bare Ge(100), with buckled dimers (p(2×2)), surface Ge atom (bonded to 3 Ge, and to F of the adsorbate; 0.6 Å below the adsorbate-free surface's top heavy atom) beside reacted SF4 (split into F2S (on Ge) and 2 × F (on Ge)), coverage 0.78 per nm²; PBEsol ΔSCF on r²SCAN+rVV10 geometries (remark: its lab check passed, but had no case like this; a 3p hole stands in for the 3d one; other products may be lower); core-level Ge 3d5/2 binding energy (from the vacuum level of the adsorbate-free surface, calibrated to one measured line): 34.52 eV; core-level Ge 3d5/2 binding-energy shift (relative to the substrate's own line): 0.69 eV